DFT results

hydroxylated α-cristobalite SiO$_{2}$(101) (single silanols, 4.9 OH/nm²), N atom (in C6H17N3Zr; bonded to 2 C and Zr; one of 2 alike) of the adsorbed product of the step O-Zr(NMe2)3* + O → O-Zr(NMe2)2(NMeCH2)* + OH (earlier: Zr(NMe2)4 binds at O-H and loses NMe2 as HNMe2), adsorption density 0.61 nm⁻² by r²SCAN+rVV10 (remark: the product may have lower forms) => N-C bond distance 1.45 angstrom, N-Zr bond distance 2.05 angstrom, height along the surface normal, measured from the adsorbate-free slab's topmost heavy atom 2.3 angstrom